hydroxylated bixbyite In2O3(111), with 3.4 bridging OH per nm², surface In atom (bonded to 5 O, and to O of the adsorbate; 1.4 Å below the adsorbate-free surface's top heavy atom; one of 2 alike) beside reacted hexafluoroacetylacetone (enol) (split into C5HF6O2 (on In) and H (on O)), coverage 0.56 per nm² / HSE06 ΔSCF on r2SCAN+rVV10 geometries (remark: its lab check passed, but had no case like this; other products may be lower) / In 3d5/2 binding energy shift relative to the substrate peak: 0.31 eV